Calculated properties

* tetragonal HgAg2GeSe4 (space group No. 82), (110) surface: r2SCAN non-dissociative H2 adsorption energy with the r2SCAN functional -0.06 eV
* tetragonal AgY5Te4 (space group No. 87), (001) surface: r2SCAN non-dissociative H2 adsorption energy with the r2SCAN functional -0.22 eV
* rhombohedral InZnAsSe (space group No. 160), (11-20) surface: r2SCAN non-dissociative H2 adsorption energy with the r2SCAN functional -0.05 eV
* antiperovskite InSc3N (space group No. 221), (100) surface: r2SCAN non-dissociative H2 adsorption energy with the r2SCAN functional -0.35 eV
* monoclinic SnSc4O (space group No. 15), (20-1) surface: r2SCAN non-dissociative H2 adsorption energy with the r2SCAN functional -0.23 eV
* Ta5Sb4 (space group I4/m), (110) surface: r2SCAN non-dissociative H2 adsorption energy with the r2SCAN functional -0.42 eV
* tetragonal Ni8Fe (space group No. 139), (301) surface: r2SCAN non-dissociative H2 adsorption energy with the r2SCAN functional -0.32 eV
* YAM (Al2Y4O9), (010) surface: r2SCAN non-dissociative H2 adsorption energy with the r2SCAN functional -0.18 eV
* tetragonal GaZn2LiS4 (space group No. 121), (102) surface: r2SCAN non-dissociative H2 adsorption energy with the r2SCAN functional -0.09 eV
* tetragonal V2ZrN (space group No. 129), (001) surface: r2SCAN non-dissociative H2 adsorption energy with the r2SCAN functional -0.14 eV
* trigonal AgTmTe2 (space group No. 156), (11-20) surface: r2SCAN non-dissociative H2 adsorption energy with the r2SCAN functional -0.21 eV
* Mg3BiSb (space group P3m1), (11-20) surface: r2SCAN non-dissociative H2 adsorption energy with the r2SCAN functional -0.15 eV
* LiSc2O3 (space group Cmmm), (100) surface: r2SCAN non-dissociative H2 adsorption energy with the r2SCAN functional -0.13 eV
* monoclinic CuGe2As3 (space group No. 9), (101) surface: r2SCAN non-dissociative H2 adsorption energy with the r2SCAN functional -0.13 eV
* Zr3GeO8 (space group I-42m), (001) surface: r2SCAN non-dissociative H2 adsorption energy with the r2SCAN functional -0.11 eV
* orthorhombic Au4Ag4Ba3 (space group No. 71), (110) surface: r2SCAN non-dissociative H2 adsorption energy with the r2SCAN functional -0.07 eV
* orthorhombic Ga9Ni2Y3 (space group No. 71), (011) surface: r2SCAN non-dissociative H2 adsorption energy with the r2SCAN functional -0.23 eV
* rhombohedral Sc5SbTe4 (space group No. 166), (01-12) surface: r2SCAN non-dissociative H2 adsorption energy with the r2SCAN functional -0.23 eV
* YCu9Sn2 (space group P4/mbm), (001) surface: r2SCAN non-dissociative H2 adsorption energy with the r2SCAN functional -0.28 eV
* cubic ZnSc3N (space group No. 221), (100) surface: r2SCAN non-dissociative H2 adsorption energy with the r2SCAN functional -0.31 eV
* gamma-Nb4N3, (100) surface: r2SCAN non-dissociative H2 adsorption energy with the r2SCAN functional -0.38 eV
* monoclinic V3InO9 (space group No. 15), (101) surface: r2SCAN non-dissociative H2 adsorption energy with the r2SCAN functional -0.16 eV
* Nb3AlC2 (space group P63/mmc), (0001) surface: r2SCAN non-dissociative H2 adsorption energy with the r2SCAN functional -0.66 eV
* hexagonal SrGe3 (space group No. 194), (10-11) surface: r2SCAN non-dissociative H2 adsorption energy with the r2SCAN functional -0.12 eV